First-principles data

| compound | space group | system | observed | theory | remark | result |
|---|---|---|---|---|---|---|
| Ca6W2N6O | R-3 | at 6 GPa | - | DD-r2SCANH | - | calculated minimum direct band gap 2.741 eV; optical transition energy (median) 6.774 eV |
| SnGe2SiSe8 | P-4 | +0.5% biaxial strain in the (100) plane | - | hybrid DFT (HSE06) | - | calculated minimum direct band gap 2.725 eV; energy relative to the unstrained structure 0.160 meV per atom; avg. in-plane stress (+ = tension) 0.223 GPa |
| α-tetrathiafulvalene (C6H4S4) | - | +1.5% biaxial strain in the (001) plane, other dimensions held | - | DFT (LDA) | - | calculated minimum direct band gap 1.303 eV |
| Zr4Rh4SbAs3 | No. 215 | - | - | WC | - | calculated minimum direct band gap 1.381 eV |
| gold aluminum sulfide (AuAlS2) | No. 160 | - | - | vdW-DF-C09 | - | calculated minimum direct band gap 1.277 eV |
| Si2H8N2 | No. 14 | at 2 GPa | - | rVV10 | - | calculated minimum direct band gap 2.683 eV |
| Li2CN2 | No. 139 | +1% biaxial strain in the (001) plane | - | HSE06@PBE | - | calculated minimum direct band gap 4.801 eV |
| AgNCO | No. 63 | at 8 GPa | - | GLLB-SC | - | calculated minimum direct band gap 3.319 eV |
| Sb2S3 | No. 70 | - | Sb2S3 (Pnma): smallest direct gap 1.72 eV (single crystal, optical absorption) | hybrid DFT (HSE06) | - | calculated minimum direct band gap 0.708 eV; optical transition energy (median) 3.095 eV |
| Al2TeS4 | No. 12 | on the lattice of In2TeS4 | - | HSE06+D3 | - | calculated minimum direct band gap 2.329 eV; GH 8.30 GPa; Young's modulus (Voigt–Reuss–Hill average) 18.54 GPa; Hill-averaged Poisson ratio 0.116 |
| Pb4CdSe2Te3 | No. 160 | on the lattice of Hg4CdSe2Te3 | - | hybrid DFT (HSE06) | - | calculated minimum direct band gap 0.854 eV |
| C8H20AuF6N4P | No. 12 | at 4 GPa | - | r2SCAN+rVV10 | doubtful: the k-points may have missed a band edge, or a crossing of bands | calculated minimum direct band gap 3.809 eV |